{"formula": "Ta6RhAu", "sg": "Pm-3, No. 200", "case": "compare: elements", "xc": "DFT-LDA", "volume in LDA [Å³ per atom]": 16.63, "formation energy in LDA [eV per atom]": -0.211}
{"formula": "ScGe2", "sg": "Cmcm, No. 63", "case": "compare: mixture", "xc": "DFT-LDA", "volume in LDA [Å³ per atom]": 17.24, "formation energy in LDA [eV per atom]": -0.680}
{"formula": "MgGeAs2", "sg": "I-42d, No. 122", "case": "compare: mixture", "xc": "DFT-LDA", "volume in LDA [Å³ per atom]": 23.90, "formation energy in LDA [eV per atom]": -0.244}
{"formula": "CdInAsS", "sg": "R3m, No. 160", "case": "compare: mixture", "xc": "DFT-LDA", "volume in LDA [Å³ per atom]": 25.66, "formation energy in LDA [eV per atom]": -0.398}